{"compound": "β-Si₃N₄", "space_group": "P6₃/m, #176", "system": "substitutional Sb impurity at the N site (Sb_N), N site with 3 Si ligands, mean bond length 1.74 Å, net spin moment 0 μB when the charge is 0 and 1 μB when it is -1", "method": "HSE06 + one-dimensional multiphonon theory", "remark": "it has rearranged away from the named sites; one charge is never the lowest (negative U); the carrier changes its orbital on the way; from an extrapolated curve; near or past the s-wave limit, so it only shows fast capture; such values missed their lab check badly, and real capture can be far faster", "direct multiphonon capture cross-section at 300 K (electron capture at charge 0) [cm²]": 1.2e-14, "direct multiphonon capture cross-section at 150 K (electron capture at charge 0) [cm²]": 1.2e-14, "direct multiphonon capture cross-section at 450 K (electron capture at charge 0) [cm²]": 1.2e-14, "direct multiphonon capture coefficient at 300 K (electron capture at charge 0) [cm³/s]": 1.6e-07, "activation energy of the capture cross-section near 300 K (electron capture at charge 0) [eV]": 0.00}
{"compound": "bixbyite In₂O₃", "system": "substitutional Li impurity at the In site (Li_In), In site with 6 O ligands, mean bond length 2.19 Å, net spin moment 1 μB when the charge is +1 and 0 μB when it is 0", "method": "DD-r²SCAN + one-dimensional multiphonon theory with HSE06 coupling", "remark": "the same atoms are lower as another defect; the carrier changes its orbital on the way; other routes probably dominate; depends on where the coupling is taken; such values missed their lab check badly, and real capture can be far faster", "direct multiphonon capture cross-section at 300 K (electron capture at charge +1) [cm²]": 3.6e-18}
{"compound": "β-SiC", "system": "vacant Si site (Va_Si), total magnetic moment 2 μB for q = 0 and 3 μB for q = -1, metastable configuration at q = 0", "method": "r²SCAN + one-dimensional multiphonon theory with HSE06 coupling", "remark": "may be a broken-symmetry spin state; other routes probably dominate; depends on where the coupling is taken; such values missed their lab check badly, and real capture can be far faster", "direct multiphonon capture cross-section at 300 K (electron capture at charge 0) [cm²]": 4.8e-20}
{"compound": "zinc-blende SiGe", "space_group": "F-43m", "system": "interstitial vanadium (V, which isn't a vacancy), an ordered alloy, net spin 2 μB at charge +1 and 1 μB at charge 0, in a metastable form at charge +1", "method": "r²SCAN + one-dimensional multiphonon theory with HSE06 coupling", "remark": "the spin is unsure; from an extrapolated curve; near or past the s-wave limit, so it only shows fast capture; such values missed their lab check badly, and real capture can be far faster", "direct multiphonon capture cross-section at 300 K (electron capture at charge +1) [cm²]": 4.2e-14}
{"compound": "Si", "system": "substitutional vanadium, total magnetization (μB): 1 for q = 0, 2 for q = -1", "method": "r²SCAN + one-dimensional multiphonon theory with HSE06 coupling", "remark": "the spin is unsure; other routes probably dominate; such values missed their lab check badly, and real capture can be far faster", "direct multiphonon capture cross-section at 300 K (hole capture at charge -1) [cm²]": 1.7e-19}
{"compound": "HfZrO4", "space_group": "Pc", "system": "Y on Hf's site, net spin 2 μB at charge +1 and 1 μB at charge 0, in a metastable form at charge 0", "method": "HSE06 + one-dimensional multiphonon theory", "remark": "the same atoms are lower as another defect; the host also self-traps holes; from an extrapolated curve; near or past the s-wave limit, so it only shows fast capture; such values missed their lab check badly, and real capture can be far faster", "direct multiphonon capture cross-section at 300 K (hole capture at charge 0) [cm²]": 5.9e-15, "direct multiphonon capture cross-section at 150 K (hole capture at charge 0) [cm²]": 4.5e-15, "direct multiphonon capture cross-section at 450 K (hole capture at charge 0) [cm²]": 7e-15, "direct multiphonon capture coefficient at 300 K (hole capture at charge 0) [cm³/s]": 4.4e-08, "activation energy of the capture cross-section near 300 K (hole capture at charge 0) [eV]": 0.01}
{"compound": "m-HfO₂", "system": "substitutional Al impurity at the Hf site adjacent to interstitial H (Al_Hf–Hᵢ), total magnetic moment 1 μB for q = -1 and 0 μB for q = -2, metastable configuration at q = -1", "method": "HSE06 + one-dimensional multiphonon theory", "remark": "one charge is never the lowest (negative U); it has rearranged away from the named sites; one vibration describes it poorly; depends on where the coupling is taken; such values missed their lab check badly, and real capture can be far faster", "direct multiphonon capture cross-section at 300 K (electron capture at charge -1) [cm²]": 4.4e-21, "direct multiphonon capture cross-section at 150 K (electron capture at charge -1) [cm²]": 2.9e-22, "direct multiphonon capture cross-section at 450 K (electron capture at charge -1) [cm²]": 2.3e-20, "direct multiphonon capture coefficient at 300 K (electron capture at charge -1) [cm³/s]": 4.1e-14, "activation energy of the capture cross-section near 300 K (electron capture at charge -1) [eV]": 0.11}
{"compound": "GaN", "system": "gallium–nitrogen divacancy (Va_Ga–Va_N), total magnetization (μB): 1 for q = +1, 0 for q = 0", "method": "HSE06 + one-dimensional multiphonon theory", "remark": "the carrier changes its orbital on the way; other routes probably dominate; depends on where the coupling is taken; such values missed their lab check badly, and real capture can be far faster", "direct multiphonon capture cross-section at 300 K (electron capture at charge +1) [cm²]": 2.2e-21, "direct multiphonon capture cross-section at 150 K (electron capture at charge +1) [cm²]": 4.2e-22, "direct multiphonon capture cross-section at 450 K (electron capture at charge +1) [cm²]": 1.5e-20, "direct multiphonon capture coefficient at 300 K (electron capture at charge +1) [cm³/s]": 5.7e-14, "activation energy of the capture cross-section near 300 K (electron capture at charge +1) [eV]": 0.10}
{"compound": "AlN", "system": "antisite N on the Al sublattice (N_Al), total magnetic moment 1 μB for q = +3 and 0 μB for q = +2, metastable configuration at q = +2", "method": "HISS + one-dimensional multiphonon theory with HSE06 coupling", "remark": "the repulsion is overstated; such values missed their lab check badly, and real capture can be far faster", "direct multiphonon capture cross-section at 300 K (hole capture at charge +2) [cm²]": 1.2e-20}
{"compound": "α-quartz SiO₂", "system": "substitutional Hf impurity at the Si site adjacent to a vacant O site (Hf_Si–Va_O), total magnetization (μB): 0 for q = 0, 1 for q = -1", "method": "r²SCAN + one-dimensional multiphonon theory with HSE06 coupling", "remark": "the same atoms are lower as another defect; such values missed their lab check badly, and real capture can be far faster", "direct multiphonon capture cross-section at 300 K (electron capture at charge 0) [cm²]": 7.4e-16}
{"compound": "InGaZnO₄", "space_group": "P2/m, #10", "system": "antisite Zn on the Ga sublattice adjacent to interstitial H (Zn_Ga–Hᵢ), cation-ordered structure, total magnetic moment 1 μB for q = +1 and 0 μB for q = 0", "method": "DD-r²SCAN + one-dimensional multiphonon theory with HSE06 coupling", "remark": "from an extrapolated curve; near or past the s-wave limit, so it only shows fast capture; such values missed their lab check badly, and real capture can be far faster", "direct multiphonon capture cross-section at 300 K (hole capture at charge 0) [cm²]": 7.8e-14}
{"compound": "m-ZrO₂", "system": "substitutional Si impurity at the Zr site (Si_Zr), total magnetization (μB): 1 for q = -1, 0 for q = -2", "method": "r²SCAN + one-dimensional multiphonon theory with HSE06 coupling", "remark": "a lower electronic state was found; one charge would lose its carrier to a band; such values missed their lab check badly, and real capture can be far faster", "direct multiphonon capture cross-section at 300 K (electron capture at charge -1) [cm²]": 1.6e-19}
{"compound": "monoclinic Ga₂O₃", "system": "interstitial N (Nᵢ), total magnetic moment 1 μB for q = +2 and 2 μB for q = +1, metastable configuration at q = +2", "method": "r²SCAN + one-dimensional multiphonon theory with HSE06 coupling", "remark": "the host also self-traps holes; other routes probably dominate; the repulsion is overstated; such values missed their lab check badly, and real capture can be far faster", "direct multiphonon capture cross-section at 300 K (hole capture at charge +1) [cm²]": 2.2e-22}
{"compound": "alpha-Al2O3", "space_group": "R-3c", "system": "Os on Al's site, net spin 1 μB at charge -4 and 2 μB at charge -5, in a metastable form at charge -4", "method": "HISS + one-dimensional multiphonon theory with HSE06 coupling", "remark": "one charge is never the lowest (negative U); the same atoms are lower as another defect; an unsure charge correction; the repulsion is overstated; such values missed their lab check badly, and real capture can be far faster", "direct multiphonon capture cross-section at 300 K (electron capture at charge -4) [cm²]": 3.7e-22}
{"compound": "diamond-cubic Ge", "space_group": "Fd-3m", "system": "Ga on Ge's site next to a vacancy of Ge, net spin 1 μB at charge -2 and 0 μB at charge -3", "method": "HISS + one-dimensional multiphonon theory with HSE06 coupling", "remark": "other routes probably dominate; such values missed their lab check badly, and real capture can be far faster", "direct multiphonon capture cross-section at 300 K (electron capture at charge -2) [cm²]": 7e-17}
{"compound": "zircon-type HfSiO₄", "system": "interstitial H (Hᵢ), total magnetization (μB): 1 for q = 0, 0 for q = -1", "method": "r²SCAN + one-dimensional multiphonon theory with HSE06 coupling", "remark": "one charge is never the lowest (negative U); one vibration describes it poorly; such values missed their lab check badly, and real capture can be far faster", "direct multiphonon capture cross-section at 300 K (electron capture at charge 0) [cm²]": 1.2e-15}